Calculations on famatinite Cu3SbS4 [I-42m] with r²SCAN yield a B0 of 77 GPa.
With r²SCAN, we obtain for BCCr2 [Cmcm, no. 63] a B0 of 268 GPa.
Calculations on Te4Ti2Zn [Cm, no. 8] with r²SCAN yield a B0 of 37 GPa.
Calculations on V3O5 [Cmc21] with r²SCAN+U yield a B0 of 193 GPa. When V3O5 (P2/c) is measured, the bulk modulus is 269 GPa (single crystal, isothermal, linear PV fit, diamond anvil cell XRD).
Calculations on Mg2O4Si [I-4, no. 82] with r²SCAN yield a B0 of 95 GPa. When Mg2O4Si (forsterite, Pnma) is measured, the bulk modulus is 127.5 GPa (ultrasonic).
Calculations on I2Sr [Fm-3m, no. 225] with r²SCAN yield a B0 of 24 GPa.
Calculations on In2O8RuSb [P2/c, no. 13] with r²SCAN yield a B0 of 184 GPa.
Calculations on OSZr [Pnma, no. 62] with r²SCAN yield a B0 of 105 GPa.
Calculations on Ir2U [P63/mmc, no. 194] with r²SCAN yield a B0 of 214 GPa.
With r²SCAN, we obtain for Ge4NiRh3Y2 [P-4m2, no. 115] a B0 of 141 GPa.
Calculations on AsCoNi4Te2 [R-3m, no. 166] with r²SCAN yield a B0 of 108 GPa.
Calculations on ScAsTe [Pnma] with r²SCAN+rVV10 yield a B0 of 77 GPa.
Calculations on Cu2NiF8 [Pbcn] with r²SCAN+U yield a B0 of 97 GPa.
With r²SCAN, we obtain for K5Mo4Nb4O24Sr3 [C2, no. 5] a B0 of 188 GPa.
With r²SCAN, we obtain for ordered Mg0.5Zn0.5MoN2 [R3m, no. 160] a B0 of 257 GPa.
Calculations on corundum-type Co2O3 with r²SCAN+U yield a B0 of 276 GPa.
With r²SCAN, we obtain for Ca2Hf5O12 [P-1, no. 2] a B0 of 158 GPa.
Calculations on BaLa2Se4 [I-42d, no. 122] with r²SCAN yield a B0 of 53 GPa.
Calculations on CaFeO2 [I41/amd, no. 141] with r²SCAN+U yield a B0 of 135 GPa.
With r²SCAN, we obtain for Re3FeIr2 [P-6m2] a B0 of 337 GPa.
Calculations on Co3Si [P63/mmc, no. 194] with r²SCAN yield a B0 of 217 GPa.
With r²SCAN, we obtain for PdSb4V3 [Cmcm, no. 63] a B0 of 94 GPa.
Calculations on Co4Mo4Si7 [I4/mmm, no. 139] with r²SCAN yield a B0 of 239 GPa.
With r²SCAN, we obtain for CrO4Ru [P21/c, no. 14] a B0 of 227 GPa.
With r²SCAN, we obtain for AgB3Zr2 [R3m, no. 160] a B0 of 163 GPa.
Calculations on Nb2S4Ti [Pmma, no. 51] with r²SCAN+rVV10 yield a B0 of 109 GPa.
With r²SCAN, we obtain for Be6SiC4 [P-4m2] a B0 of 211 GPa.
With GGA-PBEsol, we obtain for Ca2CoN2Ni [P42/mnm, no. 136] a B0 of 118 GPa.
With r²SCAN, we obtain for Ga2S5V2 [R3m, no. 160] a B0 of 32 GPa.
Calculations on Tm4Se3S3 [I213] with r²SCAN yield a B0 of 66 GPa.
With r²SCAN+U+rVV10, we obtain for Fe7H8O18Si3 [P1, no. 1] a B0 of 77 GPa.
Calculations on Fe2NiO6Sn [Pnnm, no. 58] with r²SCAN+U yield a B0 of 186 GPa.